Computed values

CsPbAs [R3m]
functional: PBEsol
remark: doubtful: it relaxed to a cell whose proportions differ from the given one's by over 8%
Debye characteristic temperature from elastic data: 140.4 K

Ag4Zn4In3Ga [P3m1]
functional: PET-MAD-S 1.6 (machine-learned potential)
Debye characteristic temperature from elastic data: 135.3 K